Simulation summary

fragmentation of gaseous GeCl(NH2)2⁺ to Ge(NH2)2⁺ and a neutral Cl atom
functional: ωB97M-V//ωB97X-D3(BJ)
remark: not checked against measurements
D(0 K): 3.84 eV

gas-phase dissociation Ir(EtCp)(CO)2⁻ → Ir(CO)2 + EtCp⁻
functional: ωB97M-V//ωB97X-D3(BJ)
remark: not checked against measurements
D(0 K): 2.42 eV

the gas-phase dissociation BBr2⁺ → BBr + Br⁺
functional: ωB97M-V//ωB97X-D3(BJ)
remark: not checked against measurements
D(0 K): 7.32 eV

removal of one neutral CO fragment from the free Mo(CO)2(NO)⁻ ion to leave Mo(CO)(NO)⁻
functional: ωB97M-V//ωB97X-D3(BJ)
remark: not checked against measurements; unsure, as CCSD(T) disagrees; the double hybrid and the other functionals disagree; spin-contaminated
D(0 K): 1.89 eV

the gas-phase dissociation Ni(OH)(acac)⁺ → Ni(OH) + acac⁺ (rearranged), acac: acetylacetonato
functional: ωB97M-V//ωB97X-D3(BJ)
remark: not checked against measurements; a ground state's spin is unsure; spin-contaminated
D(0 K): 3.93 eV

the gas-phase dissociation RhCp(CO)(N2)⁺ → RhCp(CO) + N2⁺
functional: ωB97M-V//ωB97X-D3(BJ)
remark: not checked against measurements; a ground state's spin is unsure
D(0 K): 10.02 eV

the gas-phase dissociation SiHMeCl2⁺ → SiHCl2⁺ + CH3
functional: ωB97M-V//ωB97X-D3(BJ)
remark: not checked against measurements
D(0 K): 1.14 eV

gas-phase dissociation ZrCpH2⁻ → ZrCpH + H⁻
functional: ωB97M-V//ωB97X-D3(BJ)
remark: not checked against measurements
D(0 K): 2.92 eV

gas-phase fragmentation [RuCl2(NH2)]⁺ → [RuCl2]⁺ + NH2
functional: ωB97M-V//ωB97X-D3(BJ)
remark: not checked against measurements
D(0 K): 3.20 eV

gas-phase dissociation SiF2(NEt2)⁺ → SiF2⁺ + NEt2
functional: ωB97M-V//ωB97X-D3(BJ)
remark: not checked against measurements
D(0 K): 5.77 eV

anion dissociation (CFBrI⁻ → CFBr⁻ + I, gas phase)
functional: ωB97M-V//ωB97X-D3(BJ)
remark: not checked against measurements
D(0 K): 2.32 eV

gas-phase dissociation HiPr-fmd⁺ → iPr-fmd + H⁺, parent molecule: N,N'-diisopropylformamidine
functional: ωB97M-V//ωB97X-D3(BJ)
remark: not checked against measurements
D(0 K): 9.67 eV

the gas-phase dissociation ZnEt2(NMe3)⁺ → ZnEt(NMe3) + C2H5⁺
functional: ωB97M-V//ωB97X-D3(BJ)
remark: not checked against measurements
D(0 K): 3.90 eV

gas-phase dissociation Rh(EtCp)(CO)⁺ → Rh(EtCp) + CO⁺
functional: ωB97M-V//ωB97X-D3(BJ)
remark: not checked against measurements
D(0 K): 9.46 eV

gas-phase dissociation i-Si4H10⁻ → Si(SiH3)3⁻ + H
functional: ωB97M-V//ωB97X-D3(BJ)
remark: not checked against measurements
D(0 K): 1.10 eV

fragmentation of gaseous SiF(NH2)2⁺ to Si(NH2)2⁺ and a neutral F atom
functional: ωB97M-V//ωB97X-D3(BJ)
remark: not checked against measurements
D(0 K): 6.47 eV

fragmentation of gaseous CoOF⁺ to CoO⁺ and a neutral F atom
functional: ωB97M-V//ωB97X-D3(BJ)
remark: not checked against measurements; a ground state's spin is unsure; spin-contaminated
D(0 K): 2.20 eV

the gas-phase dissociation Ru(C2H4)(CO)⁺ → Ru(CO)⁺ + C2H4
functional: ωB97M-V//ωB97X-D3(BJ)
remark: not checked against measurements; unsure, as CCSD(T) disagrees
D(0 K): 1.90 eV

gas-phase dissociation AlMe(iPr)⁺ → AlMe + iPr⁺
functional: ωB97M-V//ωB97X-D3(BJ)
remark: not checked against measurements
D(0 K): 2.63 eV

anion dissociation (BF2Br⁻ → BFBr⁻ + F, gas phase)
functional: ωB97M-V//ωB97X-D3(BJ)
remark: not checked against measurements; the ion is at best metastable
D(0 K): 5.44 eV

the gas-phase dissociation Al(iBu)Cl2⁻ → AlCl2 + iBu⁻
functional: ωB97M-V//ωB97X-D3(BJ)
remark: not checked against measurements
D(0 K): 4.18 eV

gas-phase dissociation YCl3(OMe2)⁻ → YCl2(OMe2)⁻ (as loosely held pieces) + Cl
functional: ωB97M-V//ωB97X-D3(BJ)
remark: not checked against measurements
D(0 K): 5.44 eV

gas-phase dissociation SnMe(NMe2)⁻ → SnMe⁻ + NMe2
functional: ωB97M-V//ωB97X-D3(BJ)
remark: not checked against measurements
D(0 K): 2.29 eV

anion dissociation (GeFI⁻ → GeI⁻ + F, gas phase)
functional: ωB97M-V//ωB97X-D3(BJ)
remark: not checked against measurements
D(0 K): 5.21 eV

the gas-phase dissociation Ge(GeH3)Cl3⁺ → GeCl3⁺ + GeH3
functional: ωB97M-V//ωB97X-D3(BJ)
remark: not checked against measurements
D(0 K): 1.50 eV

the gas-phase dissociation YCl⁺ → Y + Cl⁺
functional: ωB97M-V//ωB97X-D3(BJ)
remark: not checked against measurements; an atom's spin-orbit lowering may be too small
D(0 K): 11.60 eV

gas-phase dissociation SH(OMe)⁻ → S(OMe)⁻ + H
functional: ωB97M-V//ωB97X-D3(BJ)
remark: not checked against measurements
D(0 K): 1.80 eV

rearranged CuHF⁺ → CuF + H⁺ (gas phase)
functional: ωB97M-V//ωB97X-D3(BJ)
remark: not checked against measurements
D(0 K): 8.24 eV

gas-phase dissociation SiMe2I2⁻ → SiMeI2⁻ + CH3
functional: ωB97M-V//ωB97X-D3(BJ)
remark: not checked against measurements
D(0 K): 1.86 eV

IrCl2Br⁻(g) → IrClBr(g) + Cl⁻(g)
functional: ωB97M-V//ωB97X-D3(BJ)
remark: not checked against measurements; a ground state's spin is unsure
D(0 K): 2.36 eV

dissociation of gaseous NCl3⁺ into NCl2 and Cl⁺
functional: ωB97M-V//ωB97X-D3(BJ)
remark: not checked against measurements
D(0 K): 4.95 eV

RuF2Cl⁻(g) → RuFCl(g) + F⁻(g)
functional: ωB97M-V//ωB97X-D3(BJ)
remark: not checked against measurements
D(0 K): 3.21 eV